Computed values

crystal & space group & system & method & remark & result \\
\hline
trigonal TaNbMo$_2$P$_4$ & P3m1 & neutral phosphorus vacancy (site 7 of 8), 48-atom cell & vdW-DF2 & - & near-Fermi-level density of states (DOS, window half-width ≈ 0.4 eV) 0.489 states/eV per atom \\
hexagonal TiNi$_6$Ge$_6$ (10-11) surface & P6/mmm & 7.5 Å film & MACE-MPA-0 (machine-learned potential) & - & surface energy 1.28 J m-2 \\
tetragonal Ba$_2$AgSbO$_6$ & I4/m & neutral antimony vacancy, 50-atom cell, from the pure elements & optB88-vdW & doubtful: it includes the strain energy of another functional's geometry & formation energy 9.53 eV \\
monoclinic BaScCuTe$_3$ & P2$_1$/m & - & r2SCAN & - & cell volume per atom 30.9 Å³/atom \\
TaB & Cmcm & - & mBEEF & - & near-Fermi-level density of states (DOS, window half-width ≈ 0.4 eV) 0.205 states/eV per atom \\
NbRu2Fe & P4/mmm & - & LDA & - & near-Fermi-level density of states (DOS, window half-width ≈ 0.4 eV) 1.002 states/eV per atom; spin polarization around the Fermi energy -33.61 %; maximum spin magnetic moment on a single atom 2.910 μ_B \\
TiMo3S6Te2 & P1 & neutral Mo vacancy (site 3 of 3), 24-atom cell & HSE06+D3(BJ) & doubtful: the cell, or its vacuum, may be too small for this result & near-Fermi-level density of states (DOS, window half-width ≈ 0.4 eV) 0.347 states/eV per atom \\
monoclinic CoNi$_2$Cu$_5$ & Pm & neutral nickel vacancy (next to 1 Co, 7 Cu and 4 Ni), 32-atom cell & PBEsol & - & near-Fermi-level density of states (DOS, window half-width ≈ 0.4 eV) 0.807 states/eV per atom; spin polarization around the Fermi energy -46.40 %; net magnetic moment of the simulation cell (spin only) 8.954 μ_B; maximum spin magnetic moment on a single atom 1.679 μ_B \\
tetragonal Ba$_2$UCuO$_6$ (100) surface & I4/m & 11.4 Å film & PBEsol & - & electron affinity χ 4.12 eV \\
monoclinic PbSnSSe & Pm & - & rVV10 & without LO-TO splitting & highest optical phonon frequency at Γ 240 cm^-1 \\
hexagonal Zr$_3$Mn$_3$Ge$_2$Si (10-10) surface & P-62m & 11.3 Å film & PBEsol+DMFT & - & max. long-lived d moment (PM state) 2.901 μ_B; largest instantaneous d-shell magnetic moment 3.227 μ_B \\
tetragonal TiRhPtZn & I-4m2 & - & HSE06 & - & near-Fermi-level density of states (DOS, window half-width ≈ 0.4 eV) 0.277 states/eV per atom \\
tetragonal LaRhNiSi$_2$ & I-4m2 & copper on the nickel site, 1 in 5 & r2SCAN & - & near-Fermi-level density of states (DOS, window half-width ≈ 0.4 eV) 0.728 states/eV per atom \\
tetragonal Nb$_2$VSi$_2$ (100) surface & P4/mbm & 13.0 Å film & HSE06 & - & near-Fermi-level density of states (DOS, window half-width ≈ 0.2 eV) 0.341 states/eV per atom \\
In2SnBi2 & C2/m & - & PBEsol & doubtful & near-Fermi-level density of states (DOS, window half-width ≈ 0.4 eV) 0.403 states/eV per atom \\
hexagonal CsScS$_2$ (11-20) surface & P6$_3$/mmc & 9.6 Å film & r2SCAN+rVV10 & - & electron affinity χ 2.20 eV \\
monoclinic In$_2$Al$_2$BAs$_5$ & Cm & - & PBEsol & - & cell volume per atom 22.6 Å³/atom \\
orthorhombic YSc$_2$N$_3$ (100) surface & Pmmn & 4.9 Å film & HSE06 & - & ionization potential (IP) 2.92 eV \\
Ga4Al4N5As3 & Cm & neutral Ga vacancy (next to 2 N), 32-atom cell, from the pure elements & PBEsol & - & formation energy 0.47 eV \\
triclinic BiTe$_2$Br$_4$ & P-1 & sheet, 1 layer & rVV10 & - & energy of cleavage 0.35 J m-2 \\
rhombohedral CrS$_2$ & R3m & sheet, 2 layers & HSE06+D3 & - & ionization potential (IP) 6.23 eV \\
hexagonal Ga$_2$TeSe & P-6m2 & antimony on the tellurium site, 1 in 8 & PET-OMat-S+D3(BJ) (machine-learned potential) & - & ΔE$_{sub}$ 1.14 eV \\
MgSc$_2$Ir & - & (110) film, about 9 Å thick (on the ordered crystal's own axes), with Rh for the outermost Ir & r2SCAN & - & E$_{vac}$ − E$_F$ 3.65 eV \\
cubic PdAgZn$_2$ & Fm-3m & - & r2SCAN & - & a-axis length 6.168 Å \\
orthorhombic ZrNb$_2$MoS$_8$ & Pmm2 & - & rVV10 & doubtful: two programs disagree under rVV10 & net magnetic moment μ 0.08 μB/atom \\
tetragonal Nb$_5$Se$_4$ & I4/m & sulfur on the selenium site, 1 in 12 & PET-OMat-S (machine-learned potential) & - & ΔE$_{sub}$ -0.45 eV \\
monoclinic KVS$_2$O$_8$ & C2/m & neutral hydrogen in an interstitial position, 36-atom cell, from the pure elements & HSE06 & doubtful: it includes the strain energy of another functional's geometry & formation energy 1.29 eV \\
trigonal Hf$_6$NO & P-31c & sulfur on the nitrogen site, 1 in 4 & r2SCAN & - & near-Fermi-level density of states (DOS, window half-width ≈ 0.4 eV) 0.507 states/eV per atom \\
BaAu2InSn & - & (100) film, about 9 Å thick, with Pt for the outermost Au & LDA & doubtful & near-Fermi-level density of states (DOS, window half-width ≈ 0.2 eV) 0.661 states/eV per atom \\
Ta6Zn7 & R-3m & (10-11) surface, 8.5 Å film & HISS & - & near-Fermi-level density of states (DOS, window half-width ≈ 0.2 eV) 0.629 states/eV per atom \\
Zr2TiZn3 & P4/mmm & (101) surface, 12.2 Å film & PET-MAD-S 1.6 (machine-learned potential) & - & surface energy 2.06 J m-2 \\
ZrRhNiIn & F-43m & neutral Rh vacancy, 32-atom cell, from the pure elements & optB88-vdW & doubtful: it includes the strain energy of another functional's geometry & formation energy 1.13 eV \\